Calculated properties

We ran GGA-PBE on InZnScO$_4$(11$\bar{2}$0) in R3m (8.6 Å thick) and found that its nearest-neighbor distance averaged over all atoms is 2.006 Å, its film thickness measured between the outermost atomic centers is 7.022 Å and its shortest nearest-neighbor distance is 1.901 Å.
We ran PET-OMat-S (machine-learned potential) on Sc substituting for Ca in CrB-type CaSi in Cmcm (1 in 16) and found that its energy of substitution is 0.06 eV.
When a sheet of BiSbSe2Te in C2/m (2 layers) is calculated with PET-OMAD-S+D3(BJ) (machine-learned potential), the energy of cleavage is 0.70 J m⁻².
We ran GGA-PBEsol on MgO(110) in Fm$\bar{3}$m (10.5 Å thick) and found that its calculated smallest valence-to-conduction band gap at the same k-point is 2.000 eV. Experiment gives bulk MgO (magnesia, Fm-3m) a band gap of 7.8 eV.
When the (100) surface of In3GaTe4 in I-42m (12.4 Å film) is calculated with GGA-PBE (remark: doubtful: it includes the strain energy of another functional's geometry), the γ$_{surf}$ is 0.12 J m⁻².
We ran rev-vdW-DF2 on arsenic replacing sulfur in 2H-TaS$_2$ in P6$_3$/mmc (1/16 substitution) and found that its DOS near E$_F$ (about ±0.4 eV) is 0.647 states/eV per atom.
When a (010) slab of monoclinic Ge3 S1 Se1 Te1 in Cm, no. 8 (5.9 Å thin film) is calculated with DFT-LDA (remark: doubtful: it includes the strain energy of another functional's geometry), the γ$_{surf}$ is 0.56 J m⁻².
We ran RPBE on RhCo2 in P-3m1 and found that its net magnetization is 1.39 μB/atom.
We ran LAK on the neutral cesium vacancy (site 2 of 2) in Mg$_2$Cs$_2$Br$_3$I$_3$ in P$\bar{6}$m2 (calculated in a cell of 30 atoms) (remark: doubtful: the moment doesn't fit the electron count, so bands are partly filled on this k-mesh) and found that its M$_{tot}$ per cell is 0.750 μ_B and its largest on-site spin moment is 0.067 μ_B.
We ran optB88-vdW on Al$_2$RhCo(110) in P4/mmm (4.2 Å thick) (remark: doubtful) and found that its net magnetization is 0.18 μB/atom.
We ran PET-MAD-S 1.6 (machine-learned potential) on AgMg2GaSe2S2 in Pmn21 and found that its v$_t$ (polycrystal) is 2.175 km s⁻¹ and its Θ$_D$ (elastic) is 252.9 K.
We ran GGA-PBE on N substituting for O (2-fold site) in LaCu2InO4 in C2/m (under +2% of biaxial strain in the (001) plane (on the ordered crystal's own axes), 12.5% N) and found that its lattice parameter a is 11.92 Å, its length of lattice vector b is 3.716 Å, its length of lattice vector c is 6.141 Å, its mean nearest-neighbor distance d$_{NN}$ of the dopant site is 1.782 Å and its volumetric strain based on volume per atom is -0.054 %.